First-principles data

Compound  Space group  System  Theory  Calculated E$_{gap}$ [eV]
hexagonal TaNiSi  P$\bar{6}$2m, hexagonal  (10$\bar{1}$0) surface plane, 5.3 Å film  HISS  0.0
Cs2Ga2P2O  C2/m  -  HSE06 hybrid DFT  2.0
monoclinic SrPO$_3$F  P2$_1$/c, monoclinic  (001) surface plane, 10.3 Å film  HSE06 hybrid DFT  6.6
cubic Mg$_2$NiCu  Fm$\bar{3}$m, cubic  (110) surface plane, 6.5 Å film  GGA-PBEsol  0.0
trigonal SrMgAg$_2$Zn$_2$  P$\bar{3}$m1, trigonal  (11$\bar{2}$0) surface plane, 4.5 Å film  HSE06 hybrid DFT  0.0
CsAgCl$_2$  -  (001) film, about 11 Å thick, with Au for the outermost Ag  HSE06@PBE  2.8
monoclinic CuNiZn$_2$Si  P2/m, monoclinic  -  AM05  0.0
tetragonal NaAg$_2$PS$_4$  I$\bar{4}$2m, tetragonal  -  r2SCAN meta-GGA  2.0
tetragonal BaGaAl  P4/nmm, tetragonal  (100) surface plane, 6.7 Å film  N12-SX  0.0
orthorhombic CaPtNiGe$_2$  F222, orthorhombic  -  HSE12  0.0
orthorhombic Ru$_2$Ge  Pnma, orthorhombic  -  r2SCAN meta-GGA  0.0
Ni3GaTe2  P63/mmc  sheet, 4 layers  HSE06+D3(BJ)  0.0
tetragonal NbF$_4$  I4/mmm, tetragonal  -  HSE06+D3(BJ)  0.0
ScGeTe3  P21/m  sheet, 1 layer  r2SCAN meta-GGA  0.0
monoclinic Sn$_3$GeSi$_2$  Cm, monoclinic  (010) surface plane, 8.5 Å film, hydrogen-capped  HISS  1.9
hexagonal Mg$_2$Rh  P$\bar{6}$2m, hexagonal  (10$\bar{1}$0) surface plane, 6.5 Å film  rev-vdW-DF2  0.0
Cd2OS  Cm  (010) surface, 9.7 Å film  HISS  2.5
tetragonal La$_4$Ag$_3$Cu  P4/mmm, tetragonal  (110) surface plane, 13.1 Å film  HSE03  0.0
TiSe  P-6m2  (11-20) surface, 11.8 Å film  r²SCAN+SOC  0.0
Pd$_6$Sn$_2$Si  -  (10-10) film, about 12 Å thick (on the ordered crystal's own axes)  HISS+SOC  0.0
orthorhombic ordered CdS$_{0.5}$Te$_{0.5}$  Pmc2$_1$, orthorhombic  (010) surface plane, 15.0 Å film  HISS+SOC  1.8
tetragonal Cs$_2$CuAuI$_6$  I4/mmm, tetragonal  (100) surface plane, 8.1 Å film  HSE06 hybrid DFT  1.8
tetragonal Y$_2$VAsO$_8$  I$\bar{4}$m2, tetragonal  -  HSE06 hybrid DFT  5.2
monoclinic Ta$_2$Mo$_3$S$_{10}$  Cm, monoclinic  sheet, 2 layers  r²SCAN+D3(BJ)  0.0